Computed values

crystal; system; method; remark; enthalpy change of the reaction at 298 K [eV]
reaction MoCl5(g) + 5/2 CH3OH(g) → Mo(s) + 5/2 HCHO(g) + 5 HCl(g), per Mo atom deposited; -; CCSD(T) with measured sublimation enthalpies; -; 1.39
reaction Ru(C2H5)Cp(CO)2(g) → Ru(s) + 3/2 C2H4(g) + 2 C2H2(g) + 2 CO(g); -; CCSD(T) with measured sublimation enthalpies; -; 5.55
reaction Ti(CH3)Cl3(g) + 5/2 [AlI3]2(g) + 13/2 H2(g) → Al3Ti(s) + AlCl3(g) + Al(CH3)I2(g) + 13 HI(g); -; ωB97M-V with measured sublimation enthalpies and rev-vdW-DF2's formation energy of the solid; this method missed its lab check; 12.57
reaction Ni(Me-amd)2(g) → Ni(s) + 2 CH3NCCH2(g) + 2 HCN(g) + 3 H2(g); Me-amd: N,N'-dimethylacetamidinate; ωB97M(2) with measured sublimation enthalpies; the same calculation in ωB97M-V missed its lab check; 5.91
the reaction MoO2Br2(g) + 5 SiH2I2(g) → MoSi2(s) + SiBr2(g) + 2 SiO(g) + 5 H2(g) + 5 I2(g); -; ωB97M(2) with measured sublimation enthalpies and rev-vdW-DF2's formation energy of the solid; the same calculation in ωB97M-V missed its lab check; 8.09
reaction TiCpCl3(g) + 7/2 SiH4(g) → TiSi2(s) + 3/2 SiCl2(g) + 5/2 C2H4(g) + 9/2 H2(g); -; CCSD(T) with measured sublimation enthalpies and rev-vdW-DF2's formation energy of the solid; -; 2.21
the reaction Rh(cod)Cp(g) + 1/4 CH3OH(g) → Rh(s) + cod(g) + CpH(g) + 1/4 CO(g); cod: 1,5-cyclooctadiene; CCSD(T) with measured sublimation enthalpies; -; 0.58
reaction Ta(CH3O)5(g) + 2 SiH4(g) → TaSi2(s) + 5 CO(g) + 23/2 H2(g); -; ωB97M(2) with measured sublimation enthalpies and rev-vdW-DF2's formation energy of the solid; the same calculation in ωB97M-V missed its lab check; 7.19
net deposition reaction Ni(PF3)4 (g) + 6 SiH2Cl2 (g) -> NiSi2 (s) + 4 SiHCl3 (g) + 4 PF3 (g) + 4 H2 (g); -; ωB97M(2) with measured sublimation enthalpies and rev-vdW-DF2's formation energy of the solid; the same calculation in ωB97M-V missed its lab check; 2.16
the reaction Ni(dmap)2(g) + SiH2Cl2(g) → NiSi(s) + 2 CH3N(CH3)CH2C(CH3)O(g) + H2(g) + 2 HCl(g); dmap: 1-dimethylamino-2-propoxide; ωB97M(2) with measured sublimation enthalpies and rev-vdW-DF2's formation energy of the solid; the same calculation in ωB97M-V missed its lab check; 2.00
the reaction Cu(dmap)2(g) + H2(g) → Cu(s) + 2 Hdmap(g); Hdmap: 1-dimethylamino-2-propanol, dmap: 1-dimethylamino-2-propoxide; ωB97M(2) with measured sublimation enthalpies; the same calculation in ωB97M-V missed its lab check; -1.18
reaction 2 RuCl2(CO)3(g) + 13/3 SiH3N(CH3)2(g) → Ru2Si3(s) + 4/3 SiHCl3(g) + 13/3 CH3NCH2(g) + 6 CO(g) + 8 H2(g); -; ωB97M(2) with measured sublimation enthalpies and rev-vdW-DF2's formation energy of the solid; the same calculation in ωB97M-V missed its lab check; 1.97